DFT results

| Compound | Symmetry | Method | Result |
|---|---|---|---|
| HgAs | R-3m | r2SCAN+rVV10 | E_coh 1.86 eV atom⁻¹; calculated density 8.48 g/cm³; SOC-corrected formation energy 0.070 eV atom⁻¹ |
| tetragonal La2RuIr3Si4 | No. 115 | r²SCAN | modulus of elasticity in shear 103 GPa; modulus of elasticity 252 GPa; Poisson's coefficient ν 0.22; calculated density 10 g/cm³; K 144 GPa; universal anisotropy index (5G_V/G_R + K_V/K_R − 6) 0.37 |